r²SCAN+rVV10 predicts that a gain peak (mostly the symmetric C-H stretch of CH3 bonded to In) in the infrared difference spectrum (after less before, reacting groups only, field normal to the surface, 20 cm-1 line width) of the step Hf-O-H* + InMe3 → Hf-O-InMe2* + CH4 (earlier: HfCl4 binds at O-H and loses Cl as HCl, then H2O replaces the grafted group's Cl with OH, releasing HCl (three times)) on α-cristobalite SiO2(101) with 4.9 single silanols per nm² (1.6 nm² cell) (remark: such values missed their lab check in r2SCAN+rVV10; the product may have lower forms) has a vibrational frequency in the harmonic approximation of 3029 cm-1.